{"formula": "4H-SiC", "sg": "P6_3mc", "case": "Sn_Si defect, 4H polytype, hexagonal (h) Si site, neutral, 1e20 defects/cm³, averaged over directions", "xc": "PBEsol (partly with r²SCAN force constants) + T-matrix and Boltzmann transport", "remark": "the same calculation in r2SCAN missed its lab check; from a small supercell, whose images affect the defect strongly", "phonon thermal conductivity at 200 K [W/(m K)]": 239, "phonon thermal conductivity at 400 K [W/(m K)]": 120, "phonon thermal conductivity at 600 K [W/(m K)]": 83.6}